| compound | space group | case | method | bond length H-O (the 2nd shortest at the defect) [Å] | distance H···O (to the nearest acceptor that the other of the defect's two H faces) [Å] | bond length H-O (the shortest at the defect) [Å] | distance H···O (to the nearest acceptor that one of the defect's two H faces) [Å] |
|---|---|---|---|---|---|---|---|
| rhombohedral LaAlO3 | R-3c | interstitial H next to interstitial H, charge +2, Ci symmetry | HSE06 at r2SCAN's lattice | 0.974 | 1.832 | 0.974 | 1.829 |